DFT results

DFT (r2SCAN) run on RuSi (Pm-3m), Cu on Ru's site finished: relaxation volume (216-site supercell) = -0.2 Å³, distance from the defect atom to the nearest Si atom = 2.50 Å, Bader charge of the Cu defect atom = -0.03 e
hybrid DFT (HSE06) run on wurtzite zinc oxide (P63mc, #186), Cu at the Zn position, minimum-energy configuration at every charge state (remark: not checked against measurements) finished: relaxation volume (charge +1, Fermi level at the valence band top) = 0.6 Å³, relaxation volume (charge +1, Fermi level at the conduction band bottom) = 3.2 Å³, slope of the formation energy with tensile biaxial strain in the (001) plane (charge +1, Fermi level at the valence band top) = -42 meV/%, slope of the formation energy with tensile strain under uniaxial stress along [100] (charge +1, Fermi level at the valence band top, minimum over orientations) = -34 meV/%, slope of the formation energy with tensile strain under uniaxial stress along [100] (charge +1, Fermi level at the valence band top, maximum over orientations) = 5 meV/%
DFT-PBEsol run on diamond (carbon), In–vacancy complex (In_{C}–V_{C}), ground-state configuration along the migration path (remark: the same calculation in r2SCAN missed its lab check) finished: relaxation volume (charge +1, Fermi level at the valence band top) = 9.0 Å³, relaxation volume (charge +1, Fermi level at the conduction band bottom) = 9.8 Å³
DFT (r2SCAN) run on diamond cubic silicon, Zn–Li complex (Zn_{Si}–Li_{i}), minimum-energy configuration at every charge state finished: relaxation volume (charge -1, Fermi level at the valence band top) = 6.6 Å³, relaxation volume (charge -1, Fermi level at the conduction band bottom) = 9.4 Å³, slope of the formation energy with tensile biaxial strain in the (001) plane (charge -1, Fermi level at the valence band top) = -51 meV/%, slope of the formation energy with tensile strain under uniaxial stress along [110] (charge -1, Fermi level at the valence band top, minimum over orientations) = -28 meV/%, slope of the formation energy with tensile strain under uniaxial stress along [110] (charge -1, Fermi level at the valence band top, maximum over orientations) = -19 meV/%
DFT (r2SCAN) run on monoclinic zirconia, Ti–vacancy complex (Ti_{Zr}–V_{Zr}), minimum-energy configuration at every charge state (remark: not checked against measurements) finished: relaxation volume (charge -4, Fermi level at the valence band top) = 8.5 Å³, relaxation volume (charge -4, Fermi level at the conduction band bottom) = 8.0 Å³, slope of the formation energy with tensile biaxial strain in the (001) plane (charge -4, Fermi level at the valence band top) = -160 meV/%, slope of the formation energy with tensile strain under uniaxial stress along [100] (charge -4, Fermi level at the valence band top) = -186 meV/%
DFT (r2SCAN) run on tantalum trialuminide (I4/mmm, #139), Ta-on-Al antisite, Al on 2b sites, Al3Ti prototype (D0_22) finished: relaxation volume (256-site supercell) = 5.9 Å³, distance from the defect atom to the nearest Ta atom = 2.79 Å, Bader charge of the Ta defect atom = -0.10 e
hybrid DFT (HSE06) run on alpha-gallium nitride, Cr at the Ga position, minimum-energy configuration at every charge state (remark: not checked against measurements) finished: relaxation volume (charge +1, Fermi level at the valence band top) = -0.7 Å³, relaxation volume (charge +1, Fermi level at the conduction band bottom) = 5.4 Å³, slope of the formation energy with tensile biaxial strain in the (001) plane (charge +1, Fermi level at the valence band top) = -19 meV/%, slope of the formation energy with tensile strain under uniaxial stress along [100] (charge +1, Fermi level at the valence band top) = -6 meV/%
DFT (r2SCAN) run on 4H-SiC (P63mc), interstitial Pt, in its lowest form at each charge (remark: not checked against measurements) finished: relaxation volume (charge 0) = 22.3 Å³, slope of the formation energy with tensile biaxial strain in the (001) plane (charge 0) = -703 meV/%, slope of the formation energy with tensile strain under uniaxial stress along [100] (charge 0, minimum over orientations) = -358 meV/%, slope of the formation energy with tensile strain under uniaxial stress along [100] (charge 0, maximum over orientations) = -204 meV/%
DFT-PBEsol run on HfO2 (Pca21), F on O's site next to a vacancy of O, in the lowest form on its migration path (remark: the pair may not be bound; a rival form or path lies close; not checked against measurements) finished: relaxation volume (charge +3, Fermi level at the valence band top) = 2.0 Å³, relaxation volume (charge +3, Fermi level at the conduction band bottom) = 7.4 Å³
DFT (r2SCAN) run on ScAl (Pm-3m, #221), scandium antisite on the aluminum site paired with aluminum interstitial, lowest-energy configuration found finished: relaxation volume (108-site supercell) = 41.4 Å³, Bader charge of the antisite Sc atom = 1.13 e, Bader charge of the interstitial Al atom = -0.98 e
DFT (r2SCAN) run on InGaZnO4 (P2/m), Si on Ga's site next to Zn on Ga's site, with its cations ordered, in its lowest form at each charge (remark: not checked against measurements) finished: relaxation volume (charge 0) = -0.2 Å³, slope of the formation energy with tensile biaxial strain in the (001) plane (charge 0) = 82 meV/%, slope of the formation energy with tensile strain under uniaxial stress along [100] (charge 0) = 34 meV/%
DD-r2SCAN run on β-Ga2O3 (C2/m), Hg on Ga's site, in its lowest form at each charge (remark: not checked against measurements) finished: relaxation volume (charge -1, Fermi level at the valence band top) = 13.6 Å³, relaxation volume (charge -1, Fermi level at the conduction band bottom) = 6.4 Å³, slope of the formation energy with tensile biaxial strain in the (001) plane (charge -1, Fermi level at the valence band top) = -274 meV/%, slope of the formation energy with tensile strain under uniaxial stress along [100] (charge -1, Fermi level at the valence band top) = -52 meV/%
DFT (r2SCAN) run on zinc-blende InP (F-43m), B on In's site next to interstitial H, in its lowest form at each charge finished: relaxation volume (charge +1, Fermi level at the valence band top) = -15.8 Å³, relaxation volume (charge +1, Fermi level at the conduction band bottom) = -2.2 Å³, slope of the formation energy with tensile biaxial strain in the (001) plane (charge +1, Fermi level at the valence band top) = 61 meV/%, slope of the formation energy with tensile strain under uniaxial stress along [110] (charge +1, Fermi level at the valence band top, minimum over orientations) = -4 meV/%, slope of the formation energy with tensile strain under uniaxial stress along [110] (charge +1, Fermi level at the valence band top, maximum over orientations) = 65 meV/%
DFT (r2SCAN) run on Mo3Al (Pm-3n), O trapped at a vacancy of Mo, O next to 1 Al and 3 Mo (remark: rough, from a coarse k-mesh) finished: relaxation volume = -1.3 Å³
DFT-PBEsol run on alpha-alumina (R-3c, #167), Cl–vacancy complex (Cl_{O}–V_{O}), ground-state configuration along the migration path (remark: a rival form or path lies close; not checked against measurements) finished: relaxation volume (charge +1, Fermi level at the valence band top) = 9.4 Å³, relaxation volume (charge +1, Fermi level at the conduction band bottom) = 17.6 Å³
DFT (r2SCAN) run on titanium monosilicide (Pnma, #62), Cu at the Si position finished: relaxation volume (192-site supercell) = 1.1 Å³, distance from the defect atom to the nearest Si atom = 2.30 Å, Bader charge of the Cu defect atom = -1.19 e